First-principles data

InGaS2, sheet, +0.5% uniaxial strain along a shortest lattice vector | DFT (PBE) | ionization energy: 6.30 eV
monoclinic ordered Ge1.5Si1.5N4 (space group C2) | DFT (PBEsol) | electron effective mass m*: 0.36 mₑ
CuPt-type GaAs0.5Sb0.5 | DFT (PBE) (remark: doubtful: it includes the strain energy of another functional's geometry) | heat of formation: -0.22 eV per atom
tetragonal Ag-In compound AgIn (space group P4/mmm), constrained to the CuIn lattice | DFT (PBE) | average DOS within approximately ±0.2 eV of the Fermi level: 0.327 states/eV per atom | Fermi velocity averaged over the Fermi surface: 11.67 10⁵ m/s
fcc Ag | EAM (force field) | Hill-averaged shear modulus G_H: 29.87 GPa | Hill-averaged Young's modulus: 81.79 GPa | elastic stiffness c11: 124.8 GPa | elastic stiffness c12: 93.83 GPa | elastic stiffness c44: 46.29 GPa [lab value: shear modulus 28 GPa (fcc), Young's modulus 75 GPa (293 K), C11 124 GPa (fcc, 298 K), C12 93 GPa (single crystal, 300 K), C44 46 GPa (cubic, single crystal, 298 K)]
CrS2 (space group R-3m) | rev-vdW-DF2 (remark: doubtful) | a-axis lattice constant: 3.038 Å | lattice constant c: 19.43 Å | ρ: 3.724 g/cm^3 | average nearest-neighbor distance: 2.294 Å | minimum distance from Cr to any other atom: 2.294 Å
hexagonal Zr-Cu-Sn compound Zr5CuSn3 (space group P63/mcm), ε_[0001] = +1.5%, uniaxial | r2SCAN meta-GGA | average strain perpendicular to the loading direction: -0.274 %
AgAlOSe (space group R3m) | DFT (PBE) | average DOS within approximately ±0.2 eV of the Fermi level: 0.287 states/eV per atom | Fermi velocity averaged over the Fermi surface: 8.496 10⁵ m/s
MgCdZn3O5 (space group R3m) | DFT-LDA | directionally averaged hole effective mass (harmonic mean): 0.463 mₑ
tetragonal strontium ruthenium niobium oxide (Sr2RuNbO6) (space group P4/mmm) | LAK (remark: doubtful: it includes the strain energy of another functional's geometry) | heat of formation: -2.67 eV per atom
tetragonal Ag-In-Sn compound Ag6InSn (space group P4/mmm), -1.5% biaxial strain parallel to (001) | MACE-MPA-0 (machine-learned potential) | V/N: 19.1 Å3/atom
monoclinic ordered WSe1.75Te0.25 (space group Cm), under uniaxial strain of +1.6% in the [010] direction, other dimensions fixed | GFN1-xTB (tight binding) (remark: doubtful) | electron effective mass m*: 0.64 mₑ
α-Cr | DFT (PBE) (remark: doubtful) | bulk modulus B: 259 GPa [lab value: bulk modulus 160.2 GPa]
orthorhombic Fe-Co-Mn-Ni compound Fe2CoMnNi4 (space group Pmmm) | SevenNet-0 (machine-learned potential) (remark: without LO-TO splitting) | top zone-centre optical mode: 274 cm-1
tetragonal Li2BC2 (space group I4/mmm) | r2SCAN meta-GGA | average DOS within approximately ±0.2 eV of the Fermi level: 0.264 states/eV per atom
monoclinic ordered CdS0.8Se0.2 (space group C2/m) | DFT (PBE) (remark: doubtful) | average DOS within approximately ±0.2 eV of the Fermi level: 0.057 states/eV per atom